Computed values

r2SCAN+rVV10//rev-vdW-DF2 predicts that the reaction Ti(N(CH3)2)2Cl* + AlH(CH3)2Cl* → TiH(N(CH3)2)2Cl* + Al(CH3)2Cl* on Al-terminated Al3Ti(110) (remark: the same calculation in rev-vdW-DF2 missed its lab check; only an estimate, as no saddle converged) has an activation barrier from the separately adsorbed reactants of 0.42 eV. rev-vdW-DF2 predicts that the surface reaction CH3C(C)CHC(CH3)CH2O(ads) + O(ads) → CH3C(C)CHC(CH3)CHO(ads) + OH(ads) on Ru(10-11) (remark: this method missed its lab check) has an activation barrier from the separately adsorbed reactants of 1.49 eV. r2SCAN+rVV10//rev-vdW-DF2 predicts that the reaction Ta(C2H5)I4* + H* → TaI4* + C2H6* on Al-terminated Al3Ta(110) (remark: the same calculation in rev-vdW-DF2 missed its lab check) has an activation barrier from the separately adsorbed reactants of 0.74 eV. rev-vdW-DF2 gives the surface reaction SiH4(ads) + Br(ads) → SiH3(ads) + HBr(ads) on Si-terminated TiSi(210) (lattice parameters b < c < a) (remark: this method missed its lab check; only an estimate, as no saddle converged) an activation barrier from the separately adsorbed reactants of 1.45 eV.